{"formula": "Ge2 N4 Si1", "sg": "Imma", "case": "-2.25% biaxial strain in the (001) plane", "xc": "DFT (r2SCAN)", "longest Si bond length in the first coordination shell [Å]": 1.908, "out-of-plane strain normal to (001) [%]": 1.840}
{"formula": "C1 N4 Si2", "sg": "Aea2", "case": "+1% biaxial strain in the (001) plane", "xc": "DFT (r2SCAN)", "longest Si bond length in the first coordination shell [Å]": 1.739, "out-of-plane strain normal to (001) [%]": -0.455}
{"formula": "ordered Sn₀.₆Si₀.₄", "sg": "Imm2", "case": "-0.5% uniaxial strain along [010]", "xc": "DFT (r2SCAN)", "longest Si bond length in the first coordination shell [Å]": 2.622, "mean strain normal to the load axis [%]": 0.113}
{"formula": "open-framework Si (Si24)", "xc": "hybrid DFT (HSE06)", "longest Si bond length in the first coordination shell [Å]": 2.375}
{"formula": "HfVSi2O7", "sg": "C2", "case": "at 3 GPa", "xc": "hybrid DFT (HSE06)", "longest Si bond length in the first coordination shell [Å]": 1.630, "relative volume change [%]": -1.790}
{"formula": "TiSi3C4", "sg": "Amm2", "case": "+2.25% uniaxial strain along [010]", "xc": "DFT (r2SCAN)", "longest Si bond length in the first coordination shell [Å]": 1.957, "mean strain normal to the load axis [%]": -0.574}
{"formula": "ordered Ge₀.₇₅Si₀.₂₅", "sg": "Pmma", "case": "+1.5% biaxial strain in the (010) plane", "xc": "DFT (r2SCAN)", "longest Si bond length in the first coordination shell [Å]": 2.439, "out-of-plane strain normal to (010) [%]": -0.567}
{"formula": "HfSi2GeO8", "sg": "Cmm2", "case": "at 3 GPa", "xc": "DFT (r2SCAN)", "longest Si bond length in the first coordination shell [Å]": 1.894, "relative volume change [%]": -1.127}